Computed values

1. V3HfO8 in Immm: SevenNet-l3i5 (machine-learned potential) softest optical mode frequency at q = 0 (negative if unstable) 81.87 1/cm
2. ordered W0.5Mo0.5SSe, nanosheet, uniaxial strain εxx = +1.6%, x ∥ shortest lattice vector: Stillinger-Weber (force field) softest optical mode frequency at q = 0 (negative if unstable) 127.1 1/cm
3. LiInSn2O6 in R3: SevenNet-0 (machine-learned potential) softest optical mode frequency at q = 0 (negative if unstable) 130.8 1/cm
4. cassiterite (SnO2), (110) plane strained biaxially by +1.5%, remaining dimensions unchanged: PET-MAD-S 1.6+D3(BJ) (machine-learned potential) softest optical mode frequency at q = 0 (negative if unstable) 130.6 1/cm
5. NiCo2Si6 in P-3m1, biaxial ε∥ = -1.2%, (0001) plane: SevenNet-0 (machine-learned potential) softest optical mode frequency at q = 0 (negative if unstable) 69.49 1/cm
6. rock-salt SnSe in Fm-3m, biaxial ε∥ = -1.2%, (110) plane: GGA-PBE softest optical mode frequency at q = 0 (negative if unstable) -29.32 1/cm
7. CaCuF3 in P2/m: GGA-PBE softest optical mode frequency at q = 0 (negative if unstable) 57.64 1/cm
8. wurtzite CdSe, applied [11-20]–[1-100] shear of +0.75%: bond-order (force field) softest optical mode frequency at q = 0 (negative if unstable) 53.53 1/cm
9. Ba2AlNbO6 in P4/mmm: GGA-PBEsol softest optical mode frequency at q = 0 (negative if unstable) 64.28 1/cm
10. ordered W0.5Mo0.5N in P-6m2, (0001) plane strained biaxially by +2%, remaining dimensions unchanged: PET-MAD-S 1.6 (machine-learned potential) softest optical mode frequency at q = 0 (negative if unstable) 84.08 1/cm
11. Sc3BiSe2Te4, nanosheet: GGA-PBE softest optical mode frequency at q = 0 (negative if unstable) 38.10 1/cm
12. Lu3LaS4 in Pm-3m: SevenNet-0 (machine-learned potential) softest optical mode frequency at q = 0 (negative if unstable) 60.84 1/cm
13. Al3P2As in Imm2: r²SCAN softest optical mode frequency at q = 0 (negative if unstable) 119.5 1/cm
14. 4H-SiC in P6_3mc: PBE+D3(BJ) softest optical mode frequency at q = 0 (negative if unstable) 190.9 1/cm, average electronic part of the relative permittivity 7.070 [expt.: electronic permittivity = 6.78 (4H, along c)]
15. ZrSrN2 in R-3m, biaxial ε∥ = -0.8%, (0001) plane: BLYP softest optical mode frequency at q = 0 (negative if unstable) 38.83 1/cm
16. MgCu in Pm-3m, applied [001]–[110] shear of +0.75%: GGA-PBEsol softest optical mode frequency at q = 0 (negative if unstable) 240.4 1/cm
17. TiNbRu2 in Fm-3m, at 5 GPa: SevenNet-0 (machine-learned potential) softest optical mode frequency at q = 0 (negative if unstable) 70.64 1/cm
18. ZnO in F-43m, biaxial ε∥ = +1.5%, (111) plane: rigid-ion Morse (force field) softest optical mode frequency at q = 0 (negative if unstable) 450.7 1/cm
19. KTi2CP in P4mm: r²SCAN softest optical mode frequency at q = 0 (negative if unstable) 85.16 1/cm
20. fluorite-type NiSi2, [001] axis strained uniaxially by +1.2%: MACE-MPA-0 (machine-learned potential) softest optical mode frequency at q = 0 (negative if unstable) 258.4 1/cm
21. VSe2, nanosheet, +2.4% equibiaxial in-plane strain: r²SCAN (remark: not the ground state) softest optical mode frequency at q = 0 (negative if unstable) 100.8 1/cm
22. Y2La4O9 in R3, biaxial ε∥ = -0.5%, (0001) plane: MACE-MPA-0 (machine-learned potential) softest optical mode frequency at q = 0 (negative if unstable) 80.72 1/cm
23. GaSb, [111] axis strained uniaxially by +3%: MACE-MPA-0 (machine-learned potential) softest optical mode frequency at q = 0 (negative if unstable) 191.3 1/cm
24. HgCd2BeSe4 in Pm: revPBE (remark: doubtful) softest optical mode frequency at q = 0 (negative if unstable) -179.7 1/cm